Calculations on the tantalum silicide TaSi2 (space group P3_212, No. 153) with LDA yield a density of states N(E) averaged over approximately E_F ± 0.4 eV of 0.303 states/eV per atom. Calculations on neutral Cu_Ni (next to 2 Cu and 10 Ni) in Ni8Cu3 intermetallic (space group C2/m, No. 12) (33-atom supercell, Ni-rich conditions) with r2SCAN yield a formation enthalpy of -0.05 eV. With rev-vdW-DF2, we obtain for a nanosheet of hafnium tantalum vanadium sulfide HfTaV2S8 (space group P2/m, No. 10) (1-layer) a workfunction of 5.76 eV. With vdW-DF-cx, we obtain for a (11-20) film of Ba2PdGe (about 9 Å thick (on the ordered crystal's own axes), with Ni for the outermost Pd) a workfunction of 1.70 eV.